Calculated properties

Mo₂WTaN₄ (space group C2, monoclinic), neutral Nᵢ, calculated in a cell of 24 atoms by r2SCAN+SOC → DOS within ~0.4 eV of E_F 0.378 states/eV per atom
Sn2InSbTe5 (space group Cmc21), sheet, 2 layers by r2SCAN+rVV10 → harmonic average of the effective mass of holes over crystal directions 0.195 m₀
Zn₈Ni₄Y (space group C2/m, monoclinic), neutral Cᵢ, 26-site supercell, all Δμ = 0 relative to the elemental phases by r2SCAN+rVV10 (remark: doubtful: it includes the strain energy of another functional's geometry) → E_f 2.05 eV
Ga₅CoEr (space group P4/mmm, tetragonal), neutral V_Ga (12-fold site), 28-site supercell, all Δμ = 0 relative to the elemental phases by DFT (PBEsol) → E_f 1.58 eV